O-site N with added H close to the a-Al$_{2}$O$_{3}$/a-InGaZnO$_{4}$ interface, 2.7 Å into the amorphous InGaZnO4 from interface 2
functional: HSE06 hybrid DFT
remark: one site in one model; one charge is only metastable; the glass itself may hold the carrier; includes a wider rearrangement of the stack; an unsure charge correction; its depth differs with its charge; this method missed its lab check
(+2/+1) charge transition level above the VBM of amorphous InGaZnO$_{4}$: 2.86 eV

O vacancy in the vicinity of the a-InGaZnO$_{4}$/a-HfO$_{2}$ interface, 1.0 Å into the amorphous InGaZnO4 from interface 1
functional: HSE06 hybrid DFT
remark: one site in one model; one charge is only metastable; includes a wider rearrangement of the stack; a lower structure may be missing; this method missed its lab check
(+2/+1) charge transition level above the VBM of amorphous InGaZnO$_{4}$: 4.45 eV

O vacancy with added N near the amorphous SiO$_{2}$/amorphous InGaZnO$_{4}$ interface, 1.3 Å into the amorphous InGaZnO4 from interface 1
functional: TASK
remark: one site in one model; the glass itself may hold the carrier; the passivant doesn't stay bonded at the defect; includes a wider rearrangement of the stack; the same calculation in HSE06 missed its lab check
(+3/0) charge transition level above the VBM of amorphous InGaZnO$_{4}$: 0.75 eV